{"formula": "Ge₂SeS", "sg": "No. 26", "xc": "LDA", "remark": "doubtful: it includes the strain energy of another functional's geometry", "enthalpy of mixing ΔH_mix from the Pnma end members GeSe and GeS [meV atom⁻¹]": 6.289}